| Crystal | System | Method | Remark | Result |
|---|---|---|---|---|
| isolated slab with 6 metal-atom layers built from bulk P21/c Hf0.5Zr0.5O2 in the (001) orientation | alternating Hf/Zr layers, coverage of 2 H2O per 27 Å² surface cell on each side | r2SCAN on r2SCAN+rVV10 geometries | not checked against measurements | energy with respect to the bulk monoclinic (P21/c) phase and isolated H2O at 0 K -24.7 meV per cation; ΔE_bulk of the parent phase relative to the m-phase (P21/c) 0.3 meV per cation |
| isolated slab with 3 metal-atom layers built from bulk P21/c HfO2 in the (-111) orientation | with 4 adsorbed H2O per face in a 44 Å² surface unit cell | HSE06 on r2SCAN+rVV10 geometries | not checked against measurements | energy with respect to the bulk monoclinic (P21/c) phase and isolated H2O at 0 K -140.2 meV per cation |
| slab model of the antipolar orthorhombic Pbca ZrO2 (001) surface (free-standing, 6 cation layers) | hkl in the 10.1 × 5.3 × 5.1 Å cell setting, 5 H2O/53 Å² adsorbed on each face | r2SCAN+rVV10 | not checked against measurements | energy with respect to the bulk monoclinic (P21/c) phase and isolated H2O at 0 K -82.8 meV per cation; ΔE_bulk of the parent phase relative to the m-phase (P21/c) 21.0 meV per cation |